H-covered (000-1) surface of GaN, reaction GeH4(g) + H* → GeH3* + H2(g) (exchange with a surface group; the molecule's Ge atom gives one of its own H atoms to the leaving group, and takes the surface's) at a surface N atom, H-covered to 0.75 monolayer, 1.05 nm² periodic surface cell / rev-vdW-DF2//r2SCAN+rVV10 (remark: not checked against measurements) / ΔE_ads before reaction (negative if bound): -0.28 eV / reaction energy ΔE, separated reactants → separated products: 0.06 eV / energy change from separated reactants to products still adsorbed on the surface: 0.04 eV / ΔE_des of the gaseous product: 0.02 eV
bixbyite-structure Y2O3(111) fluorinated to 3.1 F per nm², ligand transfer F* + SiCl2(CH3)2 → Cl* + SiFCl(CH3)2, which hands Cl to a top Y atom (originally bonded to 3 O and 3 F), periodic surface cell, 1.94 nm² in area / ωB97M-V//r2SCAN+rVV10 (remark: not checked against measurements; the reagent may bind far more strongly at the surface's O) / adsorption energy of the reactant in the initial state, negative when bound: -0.81 eV
α-cristobalite SiO2(101) at a single-silanol coverage of 4.9 groups/nm², etch step (*CH2)SiF(CH3)2 + HF(g) → *CH3 + SiF2(CH3)2(g) (HF breaking the last Si-C back bond), simulation box with 1.63 nm² in-plane area / RPBE//r2SCAN+rVV10 (remark: not checked against measurements) / energy of adsorption before reaction (negative = favourable): -0.08 eV / overall reaction energy (isolated reactants to isolated products): -1.57 eV / relative energy of the adsorbed product state (separated reactants = 0): -1.34 eV / E_des of the gaseous product: -0.23 eV
hydrogen-terminated germanium (110) with one Ge-H bond per top-layer atom, etch step F2(g) → F (on a further Ge) + F (on a further H), with the surface's Ge-Ge and Ge-H parted, which frees HF, with the surface's Ge-Ge formed (the first reaction of F2 near the Ge-Ge back bond of (*Ge)(*GeH)GeF2; once the site has reacted with 1 HF), simulation box with 1.36 nm² in-plane area / rev-vdW-DF2//r2SCAN+rVV10 (remark: not checked against measurements) / energy of adsorption before reaction (negative = favourable): -0.12 eV / relative energy of the product (separated reactants = 0): -5.55 eV
non-crystalline HfF4, ligand transfer F* + CCl4 → Cl* + CFCl3, which hands Cl to a top Hf atom (originally bonded to 6 F), periodic surface cell, 1.39 nm² in area / rev-vdW-DF2//r2SCAN+rVV10 (remark: not checked against measurements; one site of one small amorphous model) / adsorption energy of the reactant in the initial state, negative when bound: -0.34 eV / overall reaction energy, separated reactants to separated products: 0.05 eV / reaction energy with products still adsorbed, relative to the separated reactants: 0.00 eV / energy change on desorption of the gaseous product: 0.05 eV
Si(110), with one H on each top Si atom, etch step (*Si)(*SiH)2SiBr + HBr(g) → (*SiH)2SiBr2 + *SiH (HBr breaking the Si-Si back bond), 1.25 nm² cell / HSE06-D3(BJ)//r2SCAN+rVV10 with a ωB97M-V cluster correction (remark: not checked against measurements) / energy of adsorption before reaction (negative = favourable): -0.21 eV / relative energy of the product (separated reactants = 0): -0.48 eV
hydroxylated α-phase Al2O3(0001) at 15.3 bridging OH per nm², reaction O-H* + Ta(OEt)5 → O-Ta(OEt)4* + EtOH (first ligand exchange), simulation box cross-sectional area: 1.37 nm2 / HSE06-D3(BJ)//r2SCAN+rVV10 (remark: not checked against measurements) / pre-reaction adsorption energy (negative = energetically favorable): -2.21 eV / overall reaction energy ΔE (isolated reactants → isolated products): -0.74 eV / energy of reaction ΔEr at the most favourable site studied (reactants and products both separated): -1.52 eV / relative energy of the adsorbed product state before desorption (separated reactants = 0): -2.22 eV / energy required to desorb the gaseous product: 1.48 eV
(110)-oriented rutile SnO2 with a bare surface, ligand transfer O* + BBr3 → O-BBr2* + Br*, which hands Br to a top Sn atom (originally bonded to 5 O), periodic surface cell, 1.29 nm² in area / r2SCAN+rVV10 (remark: not checked against measurements; sensitive to the slab's thickness) / adsorption energy of the reactant in the initial state, negative when bound: -1.19 eV / energy of reaction, separated reactants to product: -3.37 eV
bare monoclinic WO3(001), etch step CH2F2(g) → CH2F (on 1 O) + F (on 1 W) (CH2F2 breaking its C-F bond), 1.08 nm² cell / r2SCAN+rVV10 (remark: not checked against measurements) / adsorption energy of the reactant in the initial state, negative when bound: -0.64 eV / energy of reaction, separated reactants to product: -0.64 eV
clean (110) face of GaAs, reaction As(CH3)3(g) → As(CH3)2* + CH3* (dissociative adsorption; As(CH3)2 goes to the As atom and CH3 to the Ga atom) at two bonded surface atoms (bare Ga and bare As), slab model with a 1.35 nm² lateral cell / RPBE//r2SCAN+rVV10 (remark: not checked against measurements) / ΔE_ads before reaction (negative if bound): -0.17 eV / product energy referenced to the separated reactants: 0.11 eV
OH-covered bixbyite In2O3(111), bridging OH site density 3.4 per nm², reaction OH* + H2S → SH* + H2O (surface group's replacement), slab model with a 1.78 nm² lateral cell / r2SCAN+rVV10 (remark: not checked against measurements) / ΔE_ads before reaction (negative if bound): -0.61 eV
chlorinated monoclinic HfO2(-111) surface at a Cl coverage of 9.2 nm⁻², ligand transfer Cl* + Ga(CH3)3 → CH3* + GaCl(CH3)2, which hands CH3 to a top Hf atom (originally bonded to 4 O and 3 Cl), periodic surface cell, 1.31 nm² in area / HSE06-D3(BJ)//r2SCAN+rVV10 (remark: not checked against measurements; includes the strain of a crowded layer) / adsorption energy of the reactant in the initial state, negative when bound: -0.61 eV
hydroxyl-terminated β-Ga2O3(010), 5.8 terminal OH and 5.8 bridging OH per nm², reaction OH* + NH3 → NH2* + H2O (surface group's replacement), slab model with a 1.37 nm² lateral cell / HSE06-D3(BJ)//r2SCAN+rVV10 (remark: not checked against measurements) / ΔE_ads before reaction (negative if bound): -1.09 eV / reaction energy ΔE, separated reactants → separated products: 0.27 eV / energy change from separated reactants to products still adsorbed on the surface: -0.31 eV / ΔE_des of the gaseous product: 0.59 eV
GaSb (110) surface, otherwise clean, reaction H2(g) + Cl* → H* + HCl(g) (exchange with a surface group; the molecule's H atom bonds to the surface group's Cl atom, and the rest of the molecule stays on the surface) at a surface Ga atom, H on an adjacent Sb, 1.58 nm² surface cell / RPBE//r2SCAN+rVV10 (remark: not checked against measurements) / ΔE_ads before reaction (negative if bound): 0.05 eV / reaction energy ΔE, separated reactants → separated products: 0.92 eV / energy change from separated reactants to products still adsorbed on the surface: 0.88 eV / ΔE_des of the gaseous product: 0.04 eV
H-covered (0001) surface of InN, reaction N2H4(g) + H* → N2H3* + H2(g) (exchange with a surface group; the molecule's H atom bonds to the surface group's H atom, and the rest of the molecule stays on the surface) at a surface In atom, H-covered to 0.75 monolayer, 1.30 nm² periodic surface cell / rev-vdW-DF2//r2SCAN+rVV10 (remark: not checked against measurements; other bonds change too) / ΔE_ads before reaction (negative if bound): -1.71 eV / reaction energy ΔE, separated reactants → separated products: -0.99 eV / energy change from separated reactants to products still adsorbed on the surface: -0.95 eV / ΔE_des of the gaseous product: -0.04 eV
(000-1)-oriented 4H-SiC with its surface capped by H atoms, reaction NH2(g) + H* → NH3(g) (abstraction by a radical) at a surface C atom, simulation box cross-sectional area: 0.98 nm2 / HSE06-D3(BJ)//r2SCAN+rVV10 with a CCSD(T) cluster correction (remark: not checked against measurements) / pre-reaction adsorption energy (negative = energetically favorable): -0.13 eV / overall reaction energy ΔE (isolated reactants → isolated products): -0.33 eV / relative energy of the adsorbed product state before desorption (separated reactants = 0): -0.53 eV / energy required to desorb the gaseous product: 0.20 eV
bare anatase TiO2(101), reaction SiH2Cl2 → SiH2Cl* + Cl* (dissociative adsorption), 1.16 nm² cell / r2SCAN+rVV10 (remark: not checked against measurements) / pre-reaction adsorption energy (negative = energetically favorable): -0.75 eV / reaction energy from the separated reactants to the product, at the best site found: -1.55 eV
adsorbate-free Co(0001), reaction Ni(CO)4 → Ni(CO)3* + CO* (dissociative adsorption), slab model with a 0.84 nm² lateral cell / rev-vdW-DF2//r2SCAN+rVV10 (remark: not checked against measurements) / ΔE_ads before reaction (negative if bound): -2.89 eV / product energy referenced to the separated reactants: -3.16 eV
adsorbate-free InAs(110), reaction NH3 → NH2* + H* (dissociative adsorption), slab model with a 1.57 nm² lateral cell / r2SCAN+rVV10 (remark: not checked against measurements) / ΔE_ads before reaction (negative if bound): -1.16 eV / product energy referenced to the separated reactants: 0.54 eV / reaction energy relative to the separated reactants, product at the best site found: 0.18 eV
bare Ir(111), reaction MoCl5 → MoCl4* + Cl* (dissociative adsorption), 1.02 nm² cell / rev-vdW-DF2//r2SCAN+rVV10 (remark: not checked against measurements) / ΔE_ads before reaction (negative if bound): -3.47 eV / product energy referenced to the separated reactants: -3.60 eV / reaction energy relative to the separated reactants, product at the best site found: -3.65 eV
(0001) surface of β-Si3N4 covered by 6.0 NH2 and 6.0 NH per nm², reaction N-H* + Mn(EtCp)2 → N-Mn(EtCp)* + EtCpH (first ligand exchange), slab model with a 1.50 nm² lateral cell / r2SCAN+rVV10 (remark: not checked against measurements; the gas's spin state is unsure) / ΔE_ads before reaction (negative if bound): -1.15 eV / reaction energy ΔE, separated reactants → separated products: 0.30 eV / energy of reaction from isolated reactants to isolated products, at the best site identified: -0.34 eV / energy change from separated reactants to products still adsorbed on the surface: -0.01 eV
(01-12) surface of InF3, ligand transfer F* + SiCl(CH3)3 → Cl* + SiF(CH3)3, which hands Cl to a top In atom (originally bonded to 6 F), periodic surface cell, 1.17 nm² in area / r2SCAN+rVV10 (remark: not checked against measurements) / adsorption energy of the reactant in the initial state, negative when bound: -0.48 eV / overall reaction energy, separated reactants to separated products: -0.71 eV / reaction energy with products still adsorbed, relative to the separated reactants: -1.29 eV / energy change on desorption of the gaseous product: 0.58 eV
mixed-dimer InP(001)-(2×4) surface, otherwise clean, reaction AsH2C(CH3)3(g) + Cl* → AsHC(CH3)3* + HCl(g) (exchange with a surface group; the molecule's H atom bonds to the surface group's Cl atom, and the rest of the molecule stays on the surface) at a surface In atom, H on an adjacent P atom, 2.77 nm² surface cell / rev-vdW-DF2//r2SCAN+rVV10 (remark: not checked against measurements) / pre-reaction adsorption energy (negative = energetically favorable): -0.79 eV / overall reaction energy ΔE (isolated reactants → isolated products): 0.89 eV / relative energy of the adsorbed product state before desorption (separated reactants = 0): 0.71 eV / energy required to desorb the gaseous product: 0.18 eV
amorphous Ta2O5 with 4.7 OH per nm², etch step *Ta + *OH + HCl(g) → *Ta-Cl + H2O(g) (HCl turning OH into H2O), 1.27 nm² cell / RPBE//r2SCAN+rVV10 (remark: not checked against measurements; one patch of a glass that a learned potential made; the surface is metastable, as it has a lower form) / adsorption energy of the reactant in the initial state, negative when bound: -0.14 eV / overall reaction energy, separated reactants to separated products: 0.78 eV / energy of reaction at the most favorable site found, from isolated reactants to desorbed products: -0.42 eV / reaction energy with products still adsorbed, relative to the separated reactants: 0.10 eV
(100) surface of Si0.5Ge0.5 in the 2×1 reconstruction with one H at each end of every dimer, etch step (*Ge)2(*SiH)Ge• + COF2(g) → (*Ge)2(*SiH)GeF + COF(g) (the dangling bond taking F from COF2), simulation box with 1.22 nm² in-plane area / HSE06-D3(BJ)//r2SCAN+rVV10 with a ωB97M-V cluster correction (remark: not checked against measurements; one random arrangement of the alloy) / energy of adsorption before reaction (negative = favourable): -0.20 eV / overall reaction energy (isolated reactants to isolated products): 0.51 eV / relative energy of the adsorbed product state (separated reactants = 0): 0.24 eV / E_des of the gaseous product: 0.27 eV
hydroxylated MgO(111), with 13.1 bridging OH per nm², reaction O-H* + Si2Cl6 → O-Si(SiCl3)Cl2* + HCl (first ligand exchange; SiCl3 = trichlorosilyl), simulation box cross-sectional area: 0.91 nm2 / r2SCAN+rVV10 (remark: not checked against measurements; includes a rearrangement of the surface; that state lies past the path's highest saddle) / pre-reaction adsorption energy (negative = energetically favorable): -1.13 eV
ZnF2(110) with a single ZnF2 unit added, ligand transfer F* + TiCl4 → Cl* + TiFCl3, which hands Cl to the added Zn atom (originally bonded to 5 F), periodic surface cell, 1.65 nm² in area / rev-vdW-DF2//r2SCAN+rVV10 (remark: not checked against measurements) / adsorption energy of the reactant in the initial state, negative when bound: -1.45 eV / reaction energy with products still adsorbed, relative to the separated reactants: -1.16 eV / net reaction energy including product desorption, relative to the separated reactants, for the lowest-energy surface form found: -0.64 eV
bare Cu2O(111) slab, etch step *Cu + *OH + HCl(g) → *Cu-Cl + H2O(g) (HCl turning OH into H2O; once the site has reacted with 1 HCl), simulation box with 1.24 nm² in-plane area / HSE06-D3(BJ)//r2SCAN+rVV10 (remark: not checked against measurements; other bonds change too; the surface is metastable, as it has a lower form) / energy of adsorption before reaction (negative = favourable): -0.54 eV / overall reaction energy (isolated reactants to isolated products): -0.86 eV / energy of reaction for the most favourable site examined, with reactants and products at infinite separation: -0.85 eV / relative energy of the adsorbed product state (separated reactants = 0): -1.31 eV / E_des of the gaseous product: 0.45 eV
adsorbate-free Pt(111), reaction MoF6 → MoF5* + F* (dissociative adsorption), slab model with a 1.07 nm² lateral cell / rev-vdW-DF2//r2SCAN+rVV10 (remark: not checked against measurements; a structure isn't fully relaxed; its electronic state is in doubt) / ΔE_ads before reaction (negative if bound): -0.38 eV
a-InGaZnO4 surface, OH coverage 6.9 nm⁻², reaction O-SiH2Cl* + H2O → O-SiH2(OH)* + HCl (co-reactant's ligand exchange; following O-H* + SiH2Cl2 → O-SiH2Cl* + HCl; the grafted Si is bonded to one O of the surface), slab model with a 1.16 nm² lateral cell / r2SCAN+rVV10 (remark: not checked against measurements; one patch of a glass that a learned potential made) / ΔE_ads before reaction (negative if bound): -0.76 eV / energy of reaction from isolated reactants to isolated products, at the best site identified: -0.16 eV